First-principles data

1. Cd3HgS2SeTe (space group Amm2): r2SCAN0 (remark: doubtful: it includes the strain energy of another functional's geometry) enthalpy of mixing ΔH_mix from the Amm2 end members Cd4S2SeTe and Hg4S2SeTe 10.39 meV/atom
2. orthorhombic CdHg3S2SeTe (space group Amm2): GGA-PBEsol enthalpy of mixing ΔH_mix from the Amm2 end members Cd4S2SeTe and Hg4S2SeTe 8.260 meV/atom
3. orthorhombic Cd2Hg2S2SeTe (space group Amm2): r2SCAN0 (remark: doubtful: it includes the strain energy of another functional's geometry) enthalpy of mixing ΔH_mix from the Amm2 end members Cd4S2SeTe and Hg4S2SeTe 1.874 meV/atom